1. α-cristobalite SiO2(101) with 4.9 single silanols per nm², reaction O-WF5* + BH3 → O-WHF4* + BH2F (ligand swap with a co-reactant; following O-H* + WF6 → O-WF5* + HF; the grafted W is bonded to one O of the surface), 1.63 nm² cell: transition-state theory on ωB97M-V//r2SCAN+rVV10 (remark: not checked against measurements; a higher saddle may lie on the way; a lower path may exist; the products lie above the transition state; this method's largest rise lies between other states) log10 of the reaction rate per free site in s⁻¹ from the gas at 1 Torr and 100 °C 1.4, log10 of the reaction rate per free site in s⁻¹ from the gas at 1 Torr and 200 °C 1.3, log10 of the reaction rate per free site in s⁻¹ from the gas at 1 Torr and 300 °C 1.3, log10 of the reaction rate per free site in s⁻¹ from the gas at 1 Torr and 400 °C 1.3, log₁₀ of the first-order rate constant for reaction from the adsorbed state, in s⁻¹, at 100 °C 2.6, log₁₀ of the first-order rate constant for reaction from the adsorbed state, in s⁻¹, at 200 °C 4.7